Calculated properties

Q: What does rev-vdW-DF2 give for the reaction HCOOH* → HCOO* + H* on Ru(10-15) precovered with 1.2 DMPD per nm² (1.69 nm² cell, dmpd: 2,4-dimethylpentadienyl) (remark: this method missed its lab check on clean surfaces' barriers)?
A: The reaction barrier measured from the adsorbed reactant is 0.35 eV and the reverse reaction barrier with respect to separately adsorbed products is 1.61 eV.

Task: estimate the RPBE//rev-vdW-DF2 result for the reaction CH3CCHCCH2* → CH2CCHC* + CH3* on Co/Si-terminated CoSi2(110).
Answer: reaction barrier measured from the adsorbed reactant 1.77 eV

Task: estimate the rev-vdW-DF2 result for the fragmentation of adsorbed SiF3N(CH3)2 into N(CH3)2 and SiF3 adspecies on Si-terminated Mo5Si3(110) (remark: this method missed its lab check; DFT didn't follow the whole path).
Answer: reaction barrier measured from the adsorbed reactant 0.32 eV and transition-state energy relative to the gas-phase reactant -0.14 eV

Q: What does optB88-vdW//rev-vdW-DF2 give for the elementary step SiCl3CH2CHCH2* → CH2CHCH2* + SiCl3* over (Ni,Si)-terminated NiSi(010) indexed with b < a < c (remark: the same calculation in rev-vdW-DF2 missed its lab check; DFT didn't follow the whole path)?
A: The reaction barrier measured from the adsorbed reactant is 1.02 eV and the transition-state energy relative to the gas-phase reactant is -1.09 eV.